DFT results

[PBEsol on HSE06 geometries] monoclinic ZrO2, Ga(Zr)-V(O) associate, charge 0, spin 1/2, on the O site with 3 Zr at a mean 2.09 Å, about C1 symmetry, nucleus: Zr with 7 O at 2.06 to 2.29 Å, 3.4 Å from the atom with the most spin (remark: hardly checked against measurements for such a metal; this charge is never the stable one; much of the isotropic part may be the PAW potential's error; the isotropic part is numerically unsure by about 3 MHz; the orbital term is left out, and may be large; the isotropic part lacks core polarization): a_iso(⁹¹Zr) = -10.2 MHz
[PBEsol on HSE06 geometries] HfZrO4 (Pc), La(Zr)-Sc(Hf) associate, polar orthorhombic phase, Hf and Zr in alternate (001) planes, charge -1, spin 1/2, about C1 symmetry, nucleus: Zr with 7 O at 2.03 to 2.28 Å, 2.09 Å from the atom with the most spin (remark: this charge is never the stable one; the isotropic part is numerically unsure by about 3 MHz; the isotropic part lacks core polarization): a_iso(⁹¹Zr) = 10.8 MHz